Computed values

Calculations on a vanadium dopant on a Sr site in tetragonal SrHfO3 (1 in 8) with r²SCAN (remark: doubtful: the cell's symmetry or starting geometry may have kept it from a lower structure) yield an avg. dopant–NN distance (8 neighbors) of 2.679 Å.
With PBEsol, we obtain for a Ni dopant on an In site (site 1 of 2) in InSb-IV (Cmcm) (1 in 12) (remark: doubtful: the cells may differ in a second way, such as a distortion that only some of them made, so their differences needn't come from the stated change) an avg. dopant–NN distance (8 neighbors) of 2.876 Å and a ΔV_atom/V_atom of -1.601 %.